DFT results

r²SCAN run on SrYNiH5 (space group P21/m) finished: volume = 11 Å³/atom
r2SCAN+rVV10 run on wurtzite AlN(112̄0) surface (space group No. 186) finished: surface energy = 2.7 J/m2
r²SCAN run on Li₄ScZn₁₂Al₁₂ (space group No. 217) finished: shear modulus = 48 GPa, Young's modulus = 119 GPa
r2SCANh run on Cs₇Li₄TlTa₄O₁₆ (space group No. 6) finished: density = 5.50 g/cm³, energy above competing phases = 26 meV/atom